crystal, symmetry, theory, volume [Å³/atom]
Pd3AsS5, P212121, r2SCAN, 18.5